DFT results

Crystal, Symmetry, System, Functional, Remark, Result
In-Al compound In2Al, Fddd, "(010) surface, film 4.8 angstroms in thickness", DFT (PBEsol), -, work function φ 4.25 eV
La-Cu-In compound LaCuIn, P-62m, "(10-10) surface, film 6.4 angstroms in thickness", BEEF-vdW, -, work function φ 2.92 eV
Sr4Mg3Zn2, -, "(110) film, about 8 Å thick (on the ordered crystal's own axes)", HSE06 hybrid DFT, -, work function φ 2.63 eV
Th-Pt-In compound ThPtIn, P-62m, "(10-10) surface, film 19.5 angstroms in thickness", HSE03, doubtful: it includes the strain energy of another functional's geometry, surface energy 1.50 J/m2
Mg-Ir-Au compound Mg3IrAu2, P4/mmm, -, PET-OMat-S (machine-learned potential), without LO-TO splitting, highest optical phonon frequency at Γ 311 cm⁻¹
Ba4B2N4O, Cmce, "Ge substituting for B, 1 in 8", r2SCAN meta-GGA, -, net spin magnetisation per cell 1 Bohr magnetons; maximum local spin moment 0.245 Bohr magnetons
Ti2Pt2GeSi, R3m, "neutral Ge vacancy (site 2 of 2), 48-atom cell, from the pure elements", SCAN+rVV10, doubtful: it includes the strain energy of another functional's geometry, ΔE_f 4.68 eV
ordered Mg0.25Zn0.75S, Cm, "Al substitutional on Zn (AlZn) (site 1 of 3), 1 in every 12 substituted", r2SCAN meta-GGA, -, substitution energy 1.35 eV
BaSbO2Cl, Cmcm, "(100) surface, 8.7 Å film", r2SCAN+D3(BJ), -, electron affinity χ 3.88 eV
HfPtPd2, Cmcm, "(001) surface, 9.2 Å film", r2SCAN meta-GGA, -, work function φ 4.91 eV
Ti-Au-In compound Ti5AuIn4, P4/mmm, "neutral antisite In on the Ti sublattice (InTi) (site 2 of 3), 40-atom cell, chemical potentials of the pure elements", DFT (PBEsol), -, ΔE_f 0.90 eV
Fr3RbCuAg3, Fmmm, -, DFT (PBEsol), -, Voigt–Reuss–Hill shear modulus 6.06 GPa; Hill-averaged Young's modulus 15.23 GPa; highest zone-center phonon frequency of the computed cell 75.61 cm⁻¹; mixing enthalpy with respect to Pmmm Fr3RbAg4 and Pmmm Fr3RbCu4 2.530 meV/atom; Poisson's ratio (Voigt–Reuss–Hill average) 0.257; longitudinal wave speed c_L in a polycrystal 1.748 km/s
HfZrO4, I41md, -, DFT-LDA, -, computed width of the largest electronic gap close to E_F 4.167 eV; computed gap between the highest occupied and lowest unoccupied levels 4.167 eV
rubidium sodium ruthenium fluoride Rb2NaRuF6, Fm-3m, "(110) surface, film 9.0 angstroms in thickness", HSE06 hybrid DFT, -, ionization potential 5.60 eV
Sr-Ir-In compound SrIr2In2, P4/nmm, -, r2SCAN meta-GGA, -, average DOS within approximately ±0.4 eV of the Fermi level 0.391 states/eV per atom
Ta2WVS8, P3m1, -, r2SCAN meta-GGA, -, average DOS within approximately ±0.4 eV of the Fermi level 0.308 states/eV per atom; spin polarisation of the electronic states near the Fermi level -25.73 %; maximum local spin moment 1.003 Bohr magnetons
YMoN3, Cmcm, -, HSE06 hybrid DFT, -, computed width of the largest electronic gap close to E_F 1.601 eV; computed gap between the highest occupied and lowest unoccupied levels 1.601 eV
Sc5PtAu4, P4/mmm, "(110) surface, 9.4 Å film", r2SCAN meta-GGA, -, surface energy 1.23 J/m2
Pt-Cu-Zn compound Pt5Cu6Zn, Immm, "(001) surface, film 17.1 angstroms in thickness", HSE06 hybrid DFT, -, average DOS within approximately ±0.2 eV of the Fermi level 0.299 states/eV per atom
HfPd6Ag, P4/mmm, "Au substituting for Pd (next to 4 Ag and 8 Pd), 1 in 24", HSE06 hybrid DFT, -, substitution energy -0.31 eV
CaCoNiSi2, I-4m2, "neutral Ca vacancy, 25-atom cell, from the pure elements", r2SCAN+rVV10, -, ΔE_f 3.64 eV
La-Pt-Zn compound La3Pt2Zn4, C2/m, -, DFT (PBEsol), -, average DOS within approximately ±0.4 eV of the Fermi level 0.690 states/eV per atom
MgPd7As2Te2, I4/mmm, "neutral antisite As on the Pd sublattice (AsPd) (12-fold site), 24-atom cell, chemical potentials of the pure elements", DFT (PBEsol), -, ΔE_f 0.41 eV
Au-Cu-Sn compound AuCu4Sn, F-43m, "neutral antisite Au on the Sn sublattice (AuSn), 24 atoms per supercell", HSEsol, -, average DOS within approximately ±0.4 eV of the Fermi level 0.285 states/eV per atom